Simulation summary

Formula & Symmetry & Theory & Result \\
\hline
Li$_3$PaI$_2$Cl$_6$ & C2/m, monoclinic & r2SCAN shifted to the HSE06 gap + SOC & refractive index for 589 nm light polarised parallel to the b-axis 2.04; refractive index n for 589 nm light polarised at 16° to the c axis 2.09; refractive index at 589 nm in a direction 16° from the a axis 2.16 \\
Ni3SnSe2S2 & C2 & r2SCAN meta-GGA & V/N 19.7 Å³ per atom \\
PbUO$_4$ (lead uranate) & C2/c, monoclinic & r2SCAN meta-GGA & electron density-of-states effective mass 48 m₀; conduction band effective density of states N$_c$ at 300 K 8.4e+21 per cm³; E$_{CB2}$ − E$_{CB1}$ 0.00 eV; hole effective mass m$_p$* 1.7 m₀; m*$_{DOS}$,h 3.1 m₀; effective valence band density of states (300 K) 1.4e+20 per cm³ \\
Pb$_9$TiO$_{11}$ & P4, tetragonal & r2SCAN+rVV10 & bulk modulus −V(∂P/∂V) 16.7 GPa \\
CaFe2Sb2(PO4)6 & R-3 & HSE06 hybrid DFT & calculated bandgap energy 4.43 eV \\
HfCu$_5$Zn$_7$ & Imm2, orthorhombic & r2SCAN meta-GGA & worst-axis resistivity scaling figure of merit ρ$_0$ × λ 13.5 ×10⁻¹⁶ Ω m² \\
La$_3$SnSb$_2$ & Immm, orthorhombic & r2SCAN+rVV10 & formation enthalpy -1.23 eV/atom \\
Rh$_5$Pt$_7$ & C2/m, monoclinic & r2SCAN meta-GGA & logarithmic volume derivative of the magnetic moment 7.79; bulk modulus −V(∂P/∂V) 244 GPa \\
V$_3$WCr & C2/m, monoclinic & r2SCAN meta-GGA & mean V Bader volume 12.1 Å^3; mean W Bader volume 18.0 Å^3; mean Cr Bader volume 12.5 Å^3 \\
HfTaIr$_2$ & P4/mmm, tetragonal & r2SCAN meta-GGA & Drude plasma frequency 6.07 eV; root mean square (RMS) electron velocity on the Fermi surface 6.00 ×10⁵ m/s; ρ·λ 8.58 ×10⁻¹⁶ Ω m²; lowest plasma frequency ω$_p$ 5.34 eV; maximum plasma frequency 6.41 eV; ρλ product along the best axis 7.71 ×10⁻¹⁶ Ω m² \\
monoclinic RbH2PO4 & P21/c & r2SCAN meta-GGA & elastic constant C$_{11}$ 34.8 GPa; elastic constant C$_{12}$ 15.5 GPa; elastic constant C$_{13}$ 19.0 GPa; elastic constant C$_{22}$ 33.5 GPa; elastic constant C$_{23}$ 23.8 GPa; elastic constant C$_{33}$ 68.3 GPa \\
CsAsP2Se7 & C2 & r2SCAN+rVV10 shifted to the HSE06 gap & refractive index at 589 nm normal to the ab plane 2.86; refractive index for 589 nm light polarised parallel to the b-axis 3.29; refractive index for 589 nm light polarised parallel to the a-axis 3.40 \\
ScCu$_2$Si$_2$ & I4/mmm, tetragonal & r2SCAN meta-GGA & Drude plasma frequency 4.55 eV; root mean square (RMS) electron velocity on the Fermi surface 7.56 ×10⁵ m/s; ρ·λ 18.5 ×10⁻¹⁶ Ω m²; lowest plasma frequency ω$_p$ 4.17 eV; maximum plasma frequency 4.72 eV; ρλ product along the best axis 18.4 ×10⁻¹⁶ Ω m² \\
Ba$_2$MgPt$_2$ & Immm, orthorhombic & r2SCAN meta-GGA & Drude plasma frequency 3.96 eV; root mean square (RMS) electron velocity on the Fermi surface 5.28 ×10⁵ m/s; ρ·λ 17.7 ×10⁻¹⁶ Ω m²; lowest plasma frequency ω$_p$ 3.28 eV; maximum plasma frequency 4.26 eV; ρλ product along the best axis 15.9 ×10⁻¹⁶ Ω m² \\
In2GaPuBr6 & R3 & r2SCAN+rVV10 & V/N 35.0 Å³ per atom \\
CaRhIrGa$_2$ & I-4m2, tetragonal & r2SCAN meta-GGA & interband part of Im ε(ω) at a photon energy of 0.5 eV 23; interband part of Im ε(ω) at a photon energy of 0.75 eV 19; interband part of Im ε(ω) at a photon energy of 1 eV 46; interband part of Im ε(ω) at a photon energy of 1.25 eV 42; interband part of Im ε(ω) at a photon energy of 1.5 eV 27; interband part of Im ε(ω) at a photon energy of 2 eV 18 \\
CaPdIrO$_6$ & P-31c, trigonal & r2SCAN meta-GGA & E$_{hull}$ 14 meV per atom; cohesive energy E$_c$ 4.63 eV/atom; D$_{calc}$ 6.27 g/cc; ΔE$_f$ with SOC -1.269 eV/atom \\
Ba$_2$PaVO$_6$ & Fm-3m, cubic & r2SCAN shifted to the HSE06 gap & direct optical absorption coefficient α at λ = 589 nm 0.00 per μm; ideal solar cell efficiency for a 0.5 μm thick absorber with direct absorption only 0.7 % \\
LaAgTiO$_4$ & P4/nmm, tetragonal & r2SCAN meta-GGA & calculated minimum direct band gap 2.29 eV \\
CsTiPS$_5$ & P-1, triclinic & r2SCAN + SOC & valence-band spin-splitting energy 0.00 meV; valence-band spin-splitting strength α$_v$ 0.00 eV Å; conduction-band spin splitting Δ$_c$ 0.00 meV; CB spin-splitting coefficient α 0.00 eV Å \\
Ca2Cu4ZnGa3 & P-4m2 & r2SCAN meta-GGA & interband part of Im ε(ω) at a photon energy of 0.5 eV 60; interband part of Im ε(ω) at a photon energy of 0.75 eV 50; interband part of Im ε(ω) at a photon energy of 1 eV 31; interband part of Im ε(ω) at a photon energy of 1.25 eV 26; interband part of Im ε(ω) at a photon energy of 1.5 eV 20; interband part of Im ε(ω) at a photon energy of 2 eV 12 \\
Tl$_3$YAc$_2$Te$_6$ & C2/m, monoclinic & r2SCAN+rVV10 & EFG V$_{zz}$ (Y) 0.86 ×10²¹ V/m²; electric field gradient asymmetry η at the yttrium nucleus 0.73; EFG V$_{zz}$ (Ac) 4.28 ×10²¹ V/m²; electric field gradient asymmetry η at the actinium nucleus 0.32 \\
InAsO$_3$ & Pnma, orthorhombic & r2SCAN meta-GGA & nearest-neighbour bond length d(As–O) 1.80 angstrom; nearest-neighbour bond length d(In–O) 2.16 angstrom \\
La$_3$YBi$_4$ & Cmmm, orthorhombic & r2SCAN+rVV10 & V/N 35.1 Å³ per atom \\
GdAl & Pbcm & r2SCAN meta-GGA & DOS at the Fermi level 0.58 per eV per atom \\
HfTa$_2$Nb & Immm, orthorhombic & r2SCAN meta-GGA & DOS at the Fermi level 1.40 per eV per atom \\
Yb2CoRuO6 & P-1 & r2SCAN+U & V/N 11.5 Å³ per atom \\
Y$_4$GeSe$_3$ & Cmmm, orthorhombic & r2SCAN meta-GGA & nearest-neighbour bond length d(Y–Ge) 2.82 angstrom; nearest-neighbour bond length d(Y–Se) 2.90 angstrom \\
Ba2AcNpS6 & P21/c & r2SCAN+rVV10 & abs(m$_{spin}$) on Np (SOC) 2.14 μ_B \\
Cs3YNp2Se6 & C2/m & r2SCAN+rVV10 & nearest-neighbour bond length d(Y–Se) 2.90 angstrom; nearest-neighbour bond length d(Np–Se) 2.96 angstrom; nearest-neighbour bond length d(Cs–Se) 3.57 angstrom \\
KGeWO5 & C2/c & r2SCAN+U & EFG V$_{zz}$ (K) 3.09 ×10²¹ V/m²; electric field gradient asymmetry η at the potassium nucleus 0.07; absolute value of eQV_zz/h at the potassium nucleus 4.51 MHz; maximum potassium nuclear quadrupole resonance (NQR) frequency 2.26 MHz; EFG V$_{zz}$ (Ge) 1.74 ×10²¹ V/m²; electric field gradient asymmetry η at the germanium nucleus 0.67 \\
Cr$_2$MoO$_8$ & Cm, monoclinic & r2SCAN+U+rVV10 & m*$_{DOS}$,h 17 m₀; effective valence band density of states (300 K) 1.7e+21 per cm³; valence-band separation E$_{v1}$ − E$_{v2}$ within the VBM spin channel 0.03 eV \\